Calculated properties

4H-SiC in P63mc, Mg on Si's site next to Ti on Si's site, 4H polytype, charge -1, C1 symmetry, local vibrational mode: the 3rd highest of 4, mostly of atoms other than the defect's Mg, in a phonon gap by r2SCAN (remark: its lab check passed, but had no case like this) → harmonic isotopic frequency shift on replacing ²⁴Mg with ²⁶Mg at the defect's Mg site -2.0 cm⁻¹, harmonic wavenumber shift on replacing ¹²C with ¹³C at a neighboring site 2.06 Å from the defect Mg atom -16.2 cm⁻¹
Sn-O bond scission in Sn(OH)$_{3}$-OSi(OH)$_{3}$ (Sn silicate cluster model) by aqueous HF in the presence of H$_{3}$O⁺, 1 M pre-complexed etchant, +3 explicit H2O, new metal-ligand bond forms first by PBE0-D3(BJ)/SMD//B3LYP-D4 (remark: this method missed its lab check; the change with temperature is unreliable; the metal has fewer neighbors than in many solids, so may react far more easily than its film; the metal may hold too few waters; ωB97M-V's barriers on metals are below measured ones; forms with a further bridge, which can be much lower, were left out) → base-10 logarithm of the per-bond Eyring rate in s⁻¹ at 80 °C and a pre-associated etchant concentration of 1 mol L⁻¹ 2.5
Ge(111):Cl (1 ML Cl on the top Ge atoms) after adsorption of 1.6 O per nm², removal of one surface atom as GeCl(g), surface unit cell of 1.25 nm² by HSE06//r2SCAN+rVV10 (remark: not checked against measurements; a rebuilt layer, which a real surface needn't reach; an upper bound) → lowest removal energy found among the sites, with any ligands supplied by the surface 3.47 eV
thermal ALD of rhodium on Rh(111) with RhH(PF$_{3}$)$_{4}$ as the precursor, followed by HI and then H$_{2}$, doses: 10 Pa for 2 s then 100 Pa for 10 s then 100 Pa for 10 s, with 5 s purges by a mean-field microkinetic model on optB88-vdW//rev-vdW-DF2 (worse than guessing on published processes) (remark: this model missed its lab check; unlimited, CVD-like growth from an endless supply of gas, with solid Rh2P favoured; not yet steady) → net GPC (Rh, 100 °C) 0.17 atoms/nm²
zinc-blende GaAs in F-43m, interstitial Au, charge +1, no free-carrier scattering, 1e20 defects/cm³ by HSE06 (partly with r2SCAN force constants) + T-matrix and Boltzmann transport (remark: the same calculation in r2SCAN missed its lab check on dopants that give free carriers; the defect's scattering is probably a little low; rough, as an atom is too loosely held to be harmonic) → average defect scattering rate of 0.5 THz phonons from the force-constant difference alone 0.071 ns⁻¹, average defect scattering rate of 1 THz phonons from the force-constant difference alone 1.7 ns⁻¹, average defect scattering rate of 1.5 THz phonons from the force-constant difference alone 39 ns⁻¹, average defect scattering rate of 2 THz phonons from the force-constant difference alone 80 ns⁻¹, average defect scattering rate of 3 THz phonons from the force-constant difference alone 78 ns⁻¹, average defect scattering rate of 4 THz phonons from the force-constant difference alone 82 ns⁻¹
baddeleyite (ZrO$_{2}$), ($\mathrm{C_{O}}$–$\mathrm{N_{O}}$) defect complex, charge 0, spin 1/2, on the O site with 4 Zr at a mean 2.21 Å and the O site with 3 Zr at a mean 2.09 Å, about C1 symmetry, nucleus: Zr with 5 O at 2.05 to 2.20 Å, 1 N at 2.11 Å and 1 C at 2.17 Å, 2.11 Å from the atom with the most spin by HSE06 (remark: this charge is never the stable one) → integrated spin magnetization in the atom's Voronoi volume -0.001 electrons, net s-electron spin within the atom's projector augmented-wave sphere -0.001 electrons, N$_{d}$↑ − N$_{d}$↓ in the atom's PAW sphere -0.002 electrons, f-electron spin density integrated over the atomic PAW sphere 0.001 electrons
β-Si$_{3}$N$_{4}$(0001) (clean, reconstructed surface), one impact of a neutral 5 eV O atom, at normal incidence, lateral offsets 1.78 Å from N (0.8 Å down from the top) and 0.46 Å from Si (1.9 Å down from the top), surface at 0 K, at F$_{max}$ on the projectile by r2SCAN molecular dynamics (remark: one trajectory, not a mean) → force experienced by the projectile 28.4 eV/Å, internuclear distance between the projectile and the closest Si atom 1.33 Å, depth of the impinging particle referenced to the topmost atom of the host (positive downwards) 0.60 Å
(111) face of bare aluminum, ordered monolayer of the alcohol C4H10O (R-OH → RO* + ½ H2, R = butyl) by BEEF-vdW on rev-vdW-DF2 geometries (remark: not checked against measurements; a thicker slab binds a little more weakly; a small difference, which magnifies errors) → ΔE per added molecule (3.63 → 4.15 molecules/nm², ΔE < 0 favorable) -0.8 eV, ΔE per added molecule (4.15 → 4.84 molecules/nm², ΔE < 0 favorable) -0.8 eV
clean ZrN(100), etch step CH3F(g) → CH3 (on 1 Zr) + F (on 1 Zr) (CH3F breaking its C-F bond), surface unit cell of 1.36 nm² by r2SCAN+rVV10 → ΔE$_{ZPE}$ for the barrier measured from the adsorbed state -0.11 eV, zero-point energy correction to the transition-state energy, relative to the separated reactants -0.06 eV, ZPE correction to the adsorption energy before reaction 0.04 eV, zero-point energy correction to the reaction energy, from separated reactants to product -0.10 eV
slab model of the antipolar orthorhombic Pbca Hf$_{0.5}$Zr$_{0.5}$O$_{2}$ (010) surface (free-standing, 6 cation layers), indexing cell 10.0 × 5.2 × 5.1 Å, alternate-plane Hf/Zr order, substitution per face: 2 × (2 F for one O) per 51 Å² by r2SCAN+rVV10 (remark: the same calculation in HSE06 missed its lab check; the k-mesh can miss a band edge) → ionization energy from the bulk VBM at the surface with the higher vacuum level 8.41 eV, IP (bulk VBM, lower-vacuum-level side) 8.24 eV
B3 AlAs, ($\mathrm{O_{As}}$–$\mathrm{O_{As}}$) defect complex, charge +2, C2v symmetry, local vibrational mode: the 5th highest of 10 found about its light atoms by r2SCAN (remark: further local modes may be missing; may lie within the host's longitudinal optical band) → ¹⁶O → ¹⁸O isotope shift of the harmonic frequency (both defect O atoms substituted) -2.1 cm⁻¹
gas-phase dissociative ionization e⁻ + PdMe2(PMe3) → PdMe(PMe3)⁺ + CH3 + 2 e⁻ by PBE0-D3(BJ)//ωB97X-D3(BJ) (remark: not checked against measurements) → thermochemical threshold at 0 K 7.70 eV